DFT results

AgAu (P4/mmm) / PBE+D3(BJ) / electronic DOS in a window of about ±0.4 eV centered on the Fermi energy: 0.264 states/eV per atom / ΔH_mix from the Fm-3m end members Au and Ag: -63.04 meV/atom